Simulation summary

GGA-PBE run on PbGeO4 (space group I41md) finished: formation energy = -1.13 eV per atom
GGA-PBEsol run on In2GaAlO6 (space group P-6m2), +2% biaxial strain in the (11-20) plane, other dimensions held finished: average distance from each atom to its closest neighbor = 1.992 Å, smallest first-neighbour distance of indium = 2.204 Å, longest In–X distance (X = first-shell neighbor) = 2.222 Å
r²SCAN run on TaWS2Se2, atomically thin sheet, +0.8% uniaxial strain in its plane, at right angles to a shortest lattice vector finished: electronic density of states near the Fermi level (within about 0.2 eV) = 0.390 states/eV per atom, energy relative to the unstrained structure = 0.627 meV atom⁻¹, σ_2D (uniaxial, tensile positive) = 0.907 N/m
HSE06@PBE run on SrCdF4 (space group P4/mmm) finished: calculated band gap E_g = 5.97 eV
DFT-LDA run on ZnSiSb2 (space group P3m1), +2.4% uniaxial strain along [0001] finished: V/N = 27.4 Å3/atom
GGA-PBEsol run on stannite-type Cu2HgSnSe4 finished: formation energy = -0.26 eV per atom
GLLB-SC run on tetragonal PbTiO3 (space group P4mm) finished: calculated band gap E_g = 3.42 eV
PET-OMAD-S (machine-learned potential) run on Si3Sb4 (space group P63/m), +3% uniaxial strain along [1-100], other dimensions held finished: energy relative to the unstrained structure = 3.988 meV atom⁻¹, uniaxial stress (+ tensile, − compressive) = 1.365 GPa
GGA-PBE run on Zr2PtNiSi4 (space group Pm), on the lattice of Ti2PtNiSi4 finished: electronic density of states near the Fermi level (within about 0.2 eV) = 0.288 states/eV per atom
GGA-PBE run on HfZrO4 (space group Pc), at 10 GPa (remark: doubtful) finished: effective mass of electrons = 1.77 m_0
GGA-PBE run on RhCo2Ni (space group Pmm2) finished: net magnetization = 1.22 μB/atom
PET-OMat-S (machine-learned potential) run on InAl2N3 (space group Cmc21) finished: Debye temperature from elastic constants = 657.1 K
GGA-PBEsol run on Mg3HgS4 (space group P3m1), on the lattice of Cd3HgS4 finished: calculated band gap E_g = 1.08 eV
SCAN run on SrSiSb2 (space group P3m1) finished: electronic density of states near the Fermi level (within about 0.2 eV) = 0.846 states/eV per atom, avg. Fermi velocity v_F = 2.706 10⁵ m/s
GGA-PBEsol run on MgBeO2 (space group P3m1), +1.5% uniaxial strain along [1-100] finished: lowest optical phonon frequency at Γ (imaginary shown as negative) = 211.3 1/cm, mean clamped-ion dielectric constant = 3.127, long-wavelength index of refraction (isotropic average) = 1.768
PET-MAD-S 1.6 (machine-learned potential) run on AlB4As5 (space group R3m) finished: stiffness matrix element C44 = 78.63 GPa
RPBE run on CoSi (space group F-43m) finished: electronic density of states near the Fermi level (within about 0.2 eV) = 0.515 states/eV per atom, avg. Fermi velocity v_F = 5.616 10⁵ m/s
SevenNet-0 (machine-learned potential) run on RuAl2 (space group I4/mmm), -1% uniaxial strain along [100] finished: V/N = 14.1 Å3/atom
PET-OMat-S (machine-learned potential) run on Ti2NbVO8 (space group Immm), -1.6% biaxial strain in the (010) plane finished: energy relative to the unstrained structure = 9.692 meV atom⁻¹, average of the two in-plane principal stresses (tension taken as positive) = -9.092 GPa
GGA-PBEsol run on InGa3O6 (space group R-3), R-3 order with 12% unlike pairs finished: crystal density = 6.668 g/cm3, average distance from each atom to its closest neighbor = 1.953 Å, a = 5.126 Å, c lattice constant = 27.58 Å
DFT-LDA run on CdCuAl4O8 (space group F-43m), +2% biaxial strain in the (001) plane finished: electronic density of states near the Fermi level (within about 0.4 eV) = 0.249 states/eV per atom, spin polarization near E_F = -69.13 %, largest single-site spin moment (m_max) = 0.578 μ_B
HSE run on YGa2AlN4 (space group R3m) finished: calculated lowest direct bandgap = 2.531 eV
GGA-PBEsol run on YScAl2N4 (space group R-3m) finished: V/N = 10.5 Å3/atom
PET-OMAD-S (machine-learned potential) run on ScOH (space group Fddd), at 9 GPa finished: V/N = 10.4 Å3/atom
GGA-PBE run on TiMoN2 (space group P-6m2) finished: crystal density = 7.286 g/cm3, average distance from each atom to its closest neighbor = 2.145 Å, a = 2.893 Å, c lattice constant = 5.404 Å, mean bond length between the Ti site and its 6 nearest neighbours = 2.155 Å
DFT-LDA run on TaMoN2 (space group P-3m1) finished: electronic density of states near the Fermi level (within about 0.2 eV) = 0.392 states/eV per atom, avg. Fermi velocity v_F = 6.185 10⁵ m/s
GGA-PBEsol run on Li2MnO2 (space group Immm) (remark: not the ground state; doubtful: the run may have ended in a false, metastable or unconverged electronic or spin state) finished: electronic density of states near the Fermi level (within about 0.2 eV) = 0.246 states/eV per atom, spin polarization near E_F = -99.87 %, largest single-site spin moment (m_max) = 2.485 μ_B
SevenNet-0 (machine-learned potential) run on Co3Cu5 (space group P2/m) finished: lowest optical phonon frequency at Γ (imaginary shown as negative) = 71.49 1/cm
MACE-MPA-0 (machine-learned potential) run on Cu9InSnSb (space group P4mm) finished: lowest optical phonon frequency at Γ (imaginary shown as negative) = 50.65 1/cm
GGA-PBEsol run on Fe2InP (space group P21), -1.6% biaxial strain in the (100) plane finished: net magnetization = 0.54 μB/atom
SevenNet-l3i5 (machine-learned potential) run on Al2SbAs (space group P-4m2) finished: stiffness matrix element C44 = 27.44 GPa, Voigt-Reuss-Hill Poisson ratio ν_VRH = 0.328, calculated Vickers hardness (empirical relation) = 3.434 GPa, longitudinal wave velocity of the polycrystalline aggregate = 4.818 km/s, aggregate shear-wave velocity V_S = 2.439 km/s, Debye temperature from elastic constants = 270.6 K
HSE run on MgCd2MnS4 (space group Pm) finished: largest single-site spin moment (m_max) = 4.461 μ_B